Simulation summary

V3SeCl7 in #156 / r²SCAN+U+rVV10 / net magnetic moment μ 0.00 Bohr magnetons per atom
Zr2MnIrSi2 in Pmc21 / r2SCAN / cell volume per atom 16.1 Å³ per atom
RbCuNiF6 in #74 / r2SCAN / maximum atomic magnetic moment μ_max 1.42 μ_B / magnetic polarization J 0.00 T / abs(P(EF)) 99 % / energy advantage of parallel spin alignment over the best alternative arrangement -76 meV per magnetic atom
Ca2Fe3O8 in #5 / r²SCAN+U / cell volume per atom 11.9 Å³ per atom